SevenNet-l3i5 (machine-learned potential) run on AlSc2Zn (P4/mmm, #123) finished: VRH shear modulus G = 24.92 GPa, VRH-averaged elastic modulus E = 67.81 GPa, second-order elastic constant C11 = 102.9 GPa, second-order elastic constant C12 = 61.09 GPa, second-order elastic constant C13 = 77.70 GPa, second-order elastic constant C33 = 91.83 GPa